Calculations on Mo1 N6 Nb5 (space group P-62m) with DFT (PBEsol) yield a bulk modulus B of 348 GPa.
With HSE06 hybrid DFT, we obtain for CsKLiSb (space group R3m) a calculated density of 2.919 g/cm3, a ⟨d_NN⟩ of 3.334 angstrom, a unit cell dimension a of 5.236 angstrom and a mean bond length between the Sb site and its 3 nearest neighbours of 3.023 angstrom.